Computed values

| compound | space group | system | functional | remark | result |
|---|---|---|---|---|---|
| ordered Mg0.5Zn0.5S | Pmn2_1, No. 31 | - | PET-OMAD-S (machine-learned potential) | - | formation energy -1.11 eV per atom |
| Sr2N2Cl | C2/c | (010) surface, 4.1 Å film | DFT-LDA | doubtful: it includes the strain energy of another functional's geometry | surface energy 0.92 J/m² |